Simulation summary

Compound; Symmetry; System; Method; Result
CaPbSn2O6; Pmm2; -; DFT (r2SCAN); longest distance from O to its first shell of neighbours 2.116 Å
Mg4PdCu3; P4/mmm, No. 123; -; DFT (r2SCAN); "density of states within about 0.2 eV of the Fermi level 0.299 states/eV per atom; shear modulus (Hill average) 45.38 GPa; Young's modulus (Hill average) 115.1 GPa; elastic constant C11 160.1 GPa; elastic constant C12 21.85 GPa; elastic constant C13 66.46 GPa"
FeIrPt6; I4/mmm, No. 139; +1% equibiaxial strain in (001); DFT (r2SCAN); "density of states within about 0.2 eV of the Fermi level 0.747 states/eV per atom; spin polarisation near the Fermi level 11.31 %; largest spin moment on one atom 3.511 μB; energy relative to the unstrained cell 3.474 meV/atom; mean in-plane stress, positive in tension 3.560 GPa"
CdZn3S3Se; Amm2, No. 38; -; PET-MAD-S 1.6 (machine-learned potential); "shear modulus (Hill average) 26.34 GPa; Young's modulus (Hill average) 69.74 GPa; Poisson's ratio (Hill average) 0.324; longitudinal speed of sound in a polycrystal 4.678 km/s; transverse speed of sound in a polycrystal 2.388 km/s; elastic Debye temperature 285.4 K"